DFT results

- cluster of 3 tin atoms on adsorbate-free CoSi$_{2}$(111) whose surface is a Si-Co-Si trilayer, prior to any reaction with the substrate: RPBE (remark: the same calculation in r2SCAN+rVV10 missed its lab check) energy of the heaped or upright form relative to the flat-lying form 1.33 eV
- a 6-atom Re cluster on monolayer 1T-PtSe2, unreacted with the surface: DFT-PBEsol (remark: the same calculation in r2SCAN+rVV10 missed its lab check; rests on an intact structure that is metastable against reacting with the surface) energy of the heaped or upright form relative to the flat-lying form -3.94 eV
- 4-atom Pt cluster on β-Si$_{3}$N$_{4}$(10$\bar{1}$0) with 4.5 NH$_{2}$ and 4.5 NH per nm², prior to any reaction with the substrate: rev-vdW-DF2 (remark: the same calculation in r2SCAN+rVV10 missed its lab check; rests on an intact structure that is metastable against reacting with the surface; the flat form isn't level) energy of the heaped or upright form relative to the flat-lying form -0.01 eV
- adsorbed tantalum cluster of 6 atoms on single-layer MoTe$_{2}$, prior to any reaction with the substrate: rev-vdW-DF2 (remark: the same calculation in r2SCAN+rVV10 missed its lab check; the flat form isn't level) energy of the heaped or upright form relative to the flat-lying form -3.25 eV
- a 6-atom Fe cluster on hydroxylated monoclinic HfO2(-111), with 2.3 terminal OH and 2.3 bridging OH per nm², unreacted with the surface: rev-vdW-DF2 (remark: the same calculation in r2SCAN+rVV10 missed its lab check; rests on an intact structure that is metastable against reacting with the surface; the flat form isn't level) energy of the heaped or upright form relative to the flat-lying form -1.65 eV
- 6-atom Mg cluster on bare β-Mo$_{2}$N(001), prior to any reaction with the substrate: RPBE (remark: the same calculation in r2SCAN+rVV10 missed its lab check; a larger cell may hold a lower, longer shape) energy of the heaped or upright form relative to the flat-lying form 0.75 eV